Simulation summary

formula; space group; case; functional; theoretical band-gap energy [eV]; observed
diamond (carbon); -; +1.6% uniaxial strain along [001]; PBE0@PBE; 5.65; unstrained C (diamond, Fd-3m): band gap = 5.5 eV (298 K)
rock-salt CaS; Fm-3m; -; DFT-PBE; 2.28; band gap = 4.4 eV (indirect)
cubic sodium selenoantimonate; No. 217; +1.5% biaxial strain in the (001) plane; DFT-PBEsol; 0.87; -
c-boron nitride; -; -; DFT (LDA); 4.38; band gap = 6.0 eV (cubic (zincblende), indirect)